DFT results

At the ωB97M-V//ωB97X-D3(BJ) level, the gas-phase dissociative ionization e⁻ + Mo(allyl)(CO)2 → Mo(CO)2⁺ + allyl + 2 e⁻ (remark: not checked against measurements; far from the other functionals; a ground state's spin is unsure) shows a 0 K thermochemical limit for the reaction of 9.61 eV.
At the r2SCAN on r2SCAN+rVV10 geometries level, a Cl atom (in CH3Cl3MoO; bonded to Mo; accepting an H bond from O; one of 3 alike) of the adsorbed product of the step O-MoCl4* + MeOH → O-MoCl3(OMe)* + HCl (earlier: MoCl5 binds at O-H and loses Cl as HCl) on α-cristobalite SiO$_{2}$(101) slab with single (Q3) silanols at a coverage of 4.9 nm⁻² (adsorption density 0.61 nm⁻²) (remark: the product may have lower forms) shows a ground-state q$_{Bader}$(Cl) of -0.54 e, a Bader charge of Cl with the core hole (hole charge included) of 0.08 e, an adsorbate's uptake of Bader electrons in response to core ionisation (overstates the charge transfer) of 0.16 and a range of initial-state Cl 2p3/2 core-level shifts among like atoms (max − min) of 0.53 eV.
According to BEEF-vdW on rev-vdW-DF2 geometries, an ordered monolayer of the alcohol C4H10O (R-OH → RO* + H*, R = butyl, H* on a surface anion) on clean alpha-Al$_{2}$O$_{3}$ (0001) (surface density 2.56 molecules per nm², 1 in each cell) (remark: this kind of calculation missed its lab check; such changes were mostly too negative) has a coating-induced work function change Δφ from the vacuum level shift under flat-band conditions of -0.47 eV.
According to r2SCAN on r2SCAN+rVV10 geometries, a surface Ru atom (bonded to 9 Ru, and to Cl and Mo of the adsorbate; 0.1 Å above the adsorbate-free surface's top heavy atom) beside the adsorbed product of the step MoOCl4 → MoOCl3* + Cl* on pristine Ru(0001) (adsorption density 0.99 nm⁻²) (remark: the product may have lower forms) has a ground-state q$_{Bader}$(Ru) of 0.05 e and a Bader charge of Ru with the core hole (hole charge included) of -0.23 e.